Calculated properties

With PBE0-D3(BJ), we obtain for the gas-phase reaction RuI2 → RuI + I (remark: spin-orbit coupling is treated only roughly) an initial-state Ru-I bond length for the ligand that is lost of 2.556 Å, a total bond order to the leaving ligand (Wiberg-Mayer analysis) of 0.89, a relaxed force constant of the breaking bond of 172 N/m, a QTAIM charge of the leaving ligand in the reactant of -0.37 e and an electronic dissociation energy to unrelaxed fragments of 304 kJ mol⁻¹.